| compound | case | method | remark | energy change on moving the solute from a substitutional site in bulk Cu to the segregation site [eV] |
|---|---|---|---|---|
| zinc at a Σ = 27 (115)[1-10] symmetrical tilt boundary in an fcc copper bicrystal | substituting on the most compressed Cu site, one solute atom per 1.00 nm² | r²SCAN | this method missed its lab check | 0.06 |